First-principles data

MACE-MPA-0 (machine-learned potential) gives NiCrO4 (space group Cmcm) (+0.8% biaxial strain in the (001) plane) an energy relative to the unstrained cell of 0.771 meV/atom and a mean in-plane stress, positive in tension of 1.264 GPa.
PBEsol gives CoGa$_3$ (space group #136) (uniaxial strain ∥ [001]: -1.5%, transverse dimensions constant) an energy relative to the unstrained cell of 2.091 meV/atom and a uniaxial stress, positive in tension of -2.500 GPa.
r²SCAN predicts that BaFe2P2O8 (space group P-1) (+0.8% uniaxial strain along [010]) (remark: doubtful: the cell's symmetry or starting geometry may have kept it from a lower structure) has an energy relative to the unstrained cell of 1.745 meV/atom and a uniaxial stress, positive in tension of 2.223 GPa.
rigid-ion Morse (force field) gives zinc orthosilicate-II (shear strain of +4.5% between the [110] and [001] directions) an energy relative to the unstrained cell of 5.257 meV/atom and a shear stress of 3.293 GPa.